r²SCAN on HSE06 geometries predicts that a Rh substitutional on Ga (RhGa) in Ga1 In1 O4 Zn1 in P2/m (Ga and Zn ordered in rows, charge +1, spin 1/2, about Cs symmetry, nucleus: In with 6 O at 2.16 to 2.23 Å, 4.98 Å from the atom with the most spin, mean of 2 alike) has an indium-115 quadrupole coupling constant eQV_zz/h of 180 MHz and an integrated spin magnetization in the atom's Voronoi volume of 0.000 electrons.